First-principles data

Formula; Symmetry; System; Functional; Remark; Result
MoTmO4F; #12; fluorine antisite on the oxygen site (FO), site 4i at 0.26 0 0.45; r2SCAN with HSE06 band edges; further charges may be stable; emission width at 300 K (hole capture at charge 0) 0.77 eV
CrPd2Se6; #12; -; r2SCAN+rVV10; -; "exfoliation energy 23.7 meV/Å²; exfoliation energy 93 meV/atom; exfoliation energy without relaxing the layer 30.4 meV/Å²; exfoliation energy from a better stacking 30.7 meV/Å²; layer states at Fermi level 0.29 per eV per atom"
(001) Sn2Cu5S7 surface; #5; terminated by a half-occupied layer of Cu, with S beneath; DFT-r2SCAN; -; surface energy 0.53 J/m2
Li2PtI6O18; #143; oxygen vacancy (VO), site 3d at 0.22 0.12 0.22, in equilibrium with the phases into which the crystal would decompose; r2SCAN with HSE06 band edges; further charges may be stable; formation energy with Fermi level in mid gap 1.46 eV